Computed values

Compound & Space group & Case & Theory & Remark & Highest phonon wavenumber at q = 0 (without LO–TO splitting) [cm-1] \\
\hline
Fe₃Ti₂P₂ & R3m & at the lattice parameters of Ti₂Ru₃P₂ & PET-OMat-S (machine-learned potential) & without LO-TO splitting & 262 \\
RuIr₂Ba & R3m & at the lattice parameters of BaIr₂Ni & MACE-MPA-0 (machine-learned potential) & without LO-TO splitting & 161 \\
ordered Al₀.₅Ga₀.₅Sb₀.₂₅As₀.₇₅ & Pmm2 & biaxial ε_∥ = +0.75%, (001) plane & MACE-MPA-0+D3(BJ) (machine-learned potential) & without LO-TO splitting & 344 \\
In₂B₄As₃Sb₃ & P3m1 & - & PBEsol & without LO-TO splitting & 629 \\